[r²SCAN+SOC] Ca2AgZn3Sn4 (C222), gallium on the tin site (site 2 of 3), 1 out of 12 (remark: doubtful: it includes the strain energy of another functional's geometry): ΔE_sub = -0.3 eV
[r2SCAN meta-GGA] Ba3Au9Sn2 (C2/m), neutral barium monovacancy (18-fold site), 28 atoms per supercell: mean density of states in a window of roughly ±0.4 eV centred on EF = 0.361 states/eV per atom
[BEEF-vdW] Rh3Cu (I4/mmm), silver on the copper site, 1 out of 8: mean density of states in a window of roughly ±0.4 eV centred on EF = 1.248 states/eV per atom
[rev-vdW-DF2] Mg2AuAg, (110) film, approximately 9 Å thick, with Cd on the outermost Ag sites (remark: doubtful): mean density of states in a window of roughly ±0.2 eV centred on EF = 0.303 states/eV per atom
[DFT (PBEsol)] Tb2BiO2 (101) (I4/mmm), 7.4 Å thick: workfunction = 2.7 eV
[r²SCAN0] WMoS2Te2 (P-3m1), neutral tellurium monovacancy (site 2 of 2), 48 atoms per supercell: theoretical largest gap near EF = 0.338 eV, theoretical E_LUMO − E_HOMO = 0.338 eV
[DFT (PBEsol)] Pb3SnSe4, (110) film, about 12 Å thick ({100} on the underlying cubic axes), with Zn for the outermost Sn: ionization energy = 4.3 eV
[DFT (PBEsol)] SrLa4Te5 (100) (I4/mmm), 9.1 Å thick: theoretical energy gap = 0.0 eV
[DFT (PBEsol)] HfNiGe2 (100) (P4/nmm), 7.6 Å thick: workfunction = 4.3 eV
[DFT-LDA] Y2ScGa2 (P4/mbm): mean density of states in a window of roughly ±0.4 eV centred on EF = 1.086 states/eV per atom
[r2SCAN meta-GGA] Zr3AgZn2 (P4/mmm), vanadium on the zirconium site (13-fold site), 1 out of 12: mean density of states in a window of roughly ±0.4 eV centred on EF = 0.807 states/eV per atom, degree of spin polarisation around EF = 2.51 %, largest local magnetic moment (spin contribution) = 2.244 μB
[DD-RSH-CAM] In6Al2P5As3 (P1), tin on the phosphorus site (site 3 of 5), 1 out of 10: theoretical largest gap near EF = 0.502 eV, theoretical E_LUMO − E_HOMO = 0.000 eV
[WC] PtCu3 (Pm-3m), ruthenium on the platinum site, 1 out of 8: mean density of states in a window of roughly ±0.4 eV centred on EF = 0.604 states/eV per atom, net spin magnetisation per cell = 0.008 μB, largest local magnetic moment (spin contribution) = 0.005 μB
[OFR2] Ca2AgGaN (P2_1/m) (remark: doubtful: it includes the strain energy of another functional's geometry): ΔHf = -0.6 eV atom⁻¹
[HSE06 hybrid DFT] K4CuAgSb2 (C2/m): ΔHf = -0.4 eV atom⁻¹
[HISS+SOC] MgPb2Sn2Se5 (Imm2): theoretical largest gap near EF = 0.202 eV, theoretical E_LUMO − E_HOMO = 0.202 eV
[HSE06 hybrid DFT] LaTeO4F (C2/m): ΔHf = -2.2 eV atom⁻¹
[MS-PBEl] CaAg2SiSe4 (I222), (100) surface, 10.6 Å film (remark: doubtful: the cells may differ in a second way, such as a distortion that only some of them made, so their differences needn't come from the stated change): theoretical direct band gap = 0.820 eV
[HSE12s] TiVSn (001) (I4/mmm), 7.1 Å thick (remark: doubtful: it includes the strain energy of another functional's geometry): surface energy σ = 0.9 J m⁻²
[DFT (PBEsol)] Mg2Cd8S6Te3Se (Pm): harmonic mean of the directional hole effective masses = 0.302 m0, E_mix (ref. MgCd4S3Se2 and MgCd4S3Te2, both R3m) = 5.870 meV per atom
[DFT (PBEsol)] BaTiO3 (001) (P2_1/m), 18.9 Å thick: ionization energy = 5.3 eV
[r²SCAN+SOC] HfMoAs (P31m): mean density of states in a window of roughly ±0.4 eV centred on EF = 0.404 states/eV per atom
[DFT (PBEsol)] BaSnNb2O8 (C2/m): ΔHf = -2.5 eV atom⁻¹
[r2SCAN meta-GGA] PtBiSe (P2_13), lead on the bismuth site, 1 out of 8: ΔE_sub = -0.2 eV
[r2SCAN meta-GGA] NaCu2H2Se2O10 (C2/m), neutral O vacancy (site 1 of 4), 34-atom cell (remark: doubtful): net spin magnetisation per cell = 1.996 μB
[mBEEF] TiS (P63/mmc), (11-20) surface, 4.8 Å film: workfunction = 3.8 eV
[HSE06 hybrid DFT] RhAs2 (P2_1/c): theoretical energy gap = 0.7 eV; vs experiment: optical gap 1.15 eV (powder, 298 K, diffuse reflectance)
[DFT (PBEsol)] SrSiAs2 (I-42d) (remark: without LO-TO splitting): top zone-centre optical mode = 401 cm-1
[AM05] pyrite-type RuO2, platinum on the ruthenium site, 1 out of 8 (remark: doubtful: it includes the strain energy of another functional's geometry): ΔE_sub = 1.5 eV
[HSEsol] Ga2GeO5 (Pnnm), cadmium on the gallium site (6-fold site), 1 out of 8 (remark: doubtful): theoretical largest gap near EF = 3.341 eV, net spin magnetisation per cell = 0.000 μB, largest local magnetic moment (spin contribution) = 0.000 μB
[r2SCAN meta-GGA] AgCu2 (Cm), neutral silver monovacancy (site 1 of 3), Cu-rich limit, 36-atom supercell: defect formation enthalpy ΔHf = 1.1 eV
[rVV10] S4O15I2 (P1), Se substituting for I (site 1 of 2), 16.7% Se: net spin magnetisation per cell = 1 μB